Within DFT (PBEsol), the (11-20) surface of CdHgSSe in P3m1 (4.3 Å film) (remark: doubtful: it includes the strain energy of another functional's geometry) is found to have a surface energy of 0.2 J/m².
The (11-20) surface plane of ordered AlP$_{0.5}$Sb$_{0.5}$ in R3m (16.6 Å film) was studied in PET-MAD-S 1.6 (machine-learned potential), where its surface energy equals 0.6 J/m².
The (0 1 0) surface plane of Zn$_5$S$_2$Se$_2$Te in Imm2 (6.0 Å film) was studied in MACE-MPA-0 (machine-learned potential) (remark: doubtful: the cells may differ in a second way, such as a distortion that only some of them made, so their differences needn't come from the stated change), where its surface energy equals 0.3 J/m².
Within PET-MAD-S 1.6 (machine-learned potential), the (0 1 0) surface plane of RuVO$_4$ in Cmmm (6.6 Å film) is found to have a surface energy of 0.6 J/m².
Within DFT (PBE), the (0 1 0) surface plane of NbMnB$_2$ in Amm2 (4.8 Å film) is found to have a surface energy of 3.3 J/m².
The (1 0 0) surface plane of KCu$_3$S$_2$ in C2/m (19.8 Å film) was studied in DFT (PBEsol), where its surface energy equals 0.5 J/m².
Within DFT-LDA, the (0 0 1) surface plane of Ni$_2$CuSn in Cmcm (6.5 Å film) (remark: doubtful: it includes the strain energy of another functional's geometry) is found to have a surface energy of 1.6 J/m².
The (1 1 0) surface plane of ordered Sc$_{0.5}$In$_{0.5}$N in P4/mmm (4.5 Å film) was studied in PET-MAD-S 1.6 (machine-learned potential), where its surface energy equals 1.1 J/m².
The (1 0 1) surface plane of CuAl2-type iron distannide (8.1 Å film) was studied in PET-OMat-S (machine-learned potential) (remark: not the ground state), where its surface energy equals 0.7 J/m².
Within DFT-LDA, the (1 1 0) surface plane of LiIn in Pm-3m (14.2 Å film) (remark: doubtful: it includes the strain energy of another functional's geometry) is found to have a surface energy of 0.6 J/m².
Within PBE+SOC, the (11-20) surface of Sn2SeTe in R-3m (4.3 Å film) (remark: doubtful: it includes the strain energy of another functional's geometry) is found to have a surface energy of 0.1 J/m².
The (0 1 0) surface plane of MgCd$_2$S$_3$ in Imm2 (18.4 Å film) was studied in DFT (PBE) (remark: doubtful: it includes the strain energy of another functional's geometry), where its surface energy equals 0.4 J/m².
Within PBE+D3, the (11-20) surface plane of ordered ZnSe$_{0.5}$Te$_{0.5}$ in R3m (4.1 Å film) (remark: doubtful: it includes the strain energy of another functional's geometry) is found to have a surface energy of 0.5 J/m².
Within DFT (PBE), the (11-20) surface plane of InAl$_2$Sb$_3$ in P3m1 (6.7 Å film) is found to have a surface energy of 0.5 J/m².
Within DFT-LDA, the (1 0 0) surface plane of TiPtSi$_2$ in Pmn2$_1$ (4.0 Å film) (remark: doubtful: it includes the strain energy of another functional's geometry) is found to have a surface energy of 1.6 J/m².
The (0 0 1) surface plane of delta-hafnium nitride (4.5 Å film) was studied in DFT (PBEsol), where its surface energy equals 1.8 J/m².